AlVRe2 (F-43m), -1.5% uniaxial strain along [001] by DFT-PBE => density of states at the Fermi level 0.917 states/eV per atom, mean Fermi velocity 3.764 10⁵ m/s
LaAlNb2O8 (Cm) by MACE-MPA-0 (machine-learned potential) (remark: doubtful: it relaxed to a cell whose proportions differ from the given one's by over 8%) => formation energy -2.9 eV per atom